First-principles data

crystal	symmetry	case	method	remark	result
monoclinic FePSe	P2<sub>1</sub>/c	substitutional Pb impurity at the P site, 1 in 12	r2SCAN meta-GGA	-	lattice parameter a 5.783 Å; cell length b 5.749 Å; c-axis length 5.825 Å; doped-site bond distance d<sub>avg</sub>, averaged over the 4 nearest neighbours 2.534 Å; relative variation of the volume per atom 2.953 %
hexagonal ZrIrSn	P-62c	substitutional Al impurity at the Sn site, 1 in 12	DFT (PBEsol)	-	DOS near E<sub>F</sub> (about ±0.4 eV) 0.386 states/eV per atom
(1 0 1)-oriented tetragonal CaIr<sub>2</sub>Zn<sub>4</sub> surface	I4/mmm	4.1 Å film	DFT-LDA	doubtful: it includes the strain energy of another functional's geometry	surface energy γ 2.10 J m-2
La2Zn2Al3	Cmcm	Y substituting for La (12-fold site), 25% Y	r2SCAN meta-GGA	-	DOS near E<sub>F</sub> (about ±0.4 eV) 0.489 states/eV per atom
Mg8SiGe3	Pm-3m	neutral Mg vacancy, 24-atom cell, from the pure elements	r2SCAN meta-GGA	doubtful	ΔE<sub>f</sub> 1.97 eV
monoclinic Ge<sub>3</sub>Si<sub>8</sub>C	Cm	neutral Ge vacancy (next to 2 Ge and 2 Si), 36-atom cell, from the pure elements	r2SCAN meta-GGA	-	ΔE<sub>f</sub> 1.78 eV
Al2BP2As	P3m1	Si substituting for As (next to 4 Al), 1 in 8	SCAN+rVV10	doubtful: the moment doesn't fit the electron count, so bands are partly filled on this k-mesh	net magnetic moment of the simulation cell (spin only) 0.556 μB; highest spin magnetic moment among all atomic sites 0.101 μB
orthorhombic Sr<sub>2</sub>SnO<sub>4</sub>	Cmce	substitutional Zr impurity at the Sr site, 1 in 8	rMS-RPBEl	doubtful: it includes the strain energy of another functional's geometry	substitutional energy 0.14 eV
(11-20)-oriented rhombohedral ScAgTe<sub>2</sub> surface	R3m	4.2 Å film	r2SCAN meta-GGA	-	electron affinity χ 3.91 eV
Rb<sub>2</sub>CdF<sub>2</sub>Cl<sub>2</sub>	-	(100)-oriented film, about 9 Å thick (on the ordered crystal's own axes)	DFT (PBEsol)	-	IP 6.13 eV
Co2Pt2NiRh2	Pm	-	r2SCAN meta-GGA	-	magnetization M 0.95 μB/atom
(0 0 1)-oriented monoclinic KAsF<sub>6</sub> surface	C2/m	8.4 Å film	HSE12	-	IP 12.17 eV